First-principles data

Task: estimate the PBE+D3(BJ) result for Se₂S in C2, No. 5.
Answer: density 4.468 g/cm³, mean distance to the nearest neighbour 2.274 Å, lattice constant a 6.857 Å, lattice constant c 4.909 Å, β of the conventional cell 91.14 ° and mean distance from Se to its 2 nearest neighbours 2.355 Å

Task: estimate the GGA-PBEsol result for Ga₄Sb₃As in P-43m, No. 215.
Answer: density 5.500 g/cm³, mean distance to the nearest neighbour 2.559 Å, lattice constant a 6.010 Å, mean distance from Sb to its 4 nearest neighbours 2.633 Å and mean distance from As to its 4 nearest neighbours 2.514 Å